First-principles data

Compound  Symmetry  Case  Theory  Remark  Substitution energy [eV]
cupric oxide (CuO)  P42/mmc, #131  substitutional Sn on the Cu site (Sn_Cu), substituted fraction x = 1/16  OFR2  doubtful: it includes the strain energy of another functional's geometry  -0.22
SnCd3Se4  I-42m, #121  substitutional Ga on the Sn site (Ga_Sn), substituted fraction x = 1/4  vdW-DF  doubtful: it includes the strain energy of another functional's geometry  -0.12
calcium pyrotantalate (Ca2Ta2O7)  Fd-3m, #227  substitutional Se on the O site (Se_O) (next to 2 Ta), substituted fraction x = 1/28  DFT (LDA)  doubtful: it includes the strain energy of another functional's geometry  6.39
In6YCa  P4/mmm, #123  substitutional La on the Y site (La_Y), substituted fraction x = 1/4  DFT (r2SCAN)  -  -0.16
GaIn2As2Sb  P-3m1, #164  substitutional Al on the Ga site (Al_Ga), substituted fraction x = 1/4  hybrid DFT (HSE06)  -  -0.42
ZnNi6Mn  P4/mmm, #123  substitutional Al on the Zn site (Al_Zn), substituted fraction x = 1/4  SevenNet-l3i5 (machine-learned potential)  -  -1.19
gallium(I) tetrachloroaluminate (GaAlCl4)  P21/c, #14  substitutional Se on the Cl site (Se_Cl) (site 2 of 4), substituted fraction x = 1/16  hybrid DFT (HSE06)  doubtful: it includes the strain energy of another functional's geometry  2.29
4Hb-TaSe2  P63/mmc  Ru substituting for Ta (site 2 of 2), 1 in 12  rVV10  -  0.67